## SbVTe4 [#187]
PBE+D3(BJ) results
calculated density: 7.075 g cm⁻³
avg. NN distance r_NN: 2.869 Å
lattice constant a: 3.624 Å
lattice constant c: 14.10 Å
mean distance between the tellurium site and the 3 closest atoms: 2.869 Å

## NiCuAl [#216]
PET-OMat-S (machine-learned potential) results
elastic stiffness c11: 114.0 GPa
elastic stiffness c12: 117.7 GPa
elastic stiffness c44: -0.40 GPa

## ordered Zr0.5Ti0.5Si2 [#38], -2.4% biaxial strain in the (100) plane
DFT (LDA) results
lattice constant a: 3.641 Å
b: 3.486 Å
lattice constant c: 13.62 Å
calculated density: 4.831 g cm⁻³
avg. NN distance r_NN: 2.504 Å
shortest bond length from Si to its first coordination sphere: 2.392 Å

## RuCo3Ni [#160]
DFT (r2SCAN) results
D(E) averaged from about 0.2 eV below to about 0.2 eV above E_F: 0.997 states/eV per atom
electron spin polarization in an energy window around E_F: -30.42 %
largest local magnetic moment (spin contribution): 1.939 Bohr magnetons

## Ag2AlGaS4 [#82]
DFT-PBE results
remark: without LO-TO splitting
highest phonon wavenumber at q = 0 (without LO–TO splitting): 411 1/cm

## Ti8CN3 [P2/m], +4.5% uniaxial strain along [010], other dimensions held
DFT-PBEsol results
D(E) averaged from about 0.4 eV below to about 0.4 eV above E_F: 0.592 states/eV per atom
strain energy per atom: 30.40 meV atom⁻¹
uniaxial stress (tension positive): 16.95 GPa

## Pd3AgCoIn [#156]
DFT-PBE results
formation energy: -0.11 eV/atom

## Mg2CrMoO8 [#38]
HSEsol results
computed E_g (direct): 3.848 eV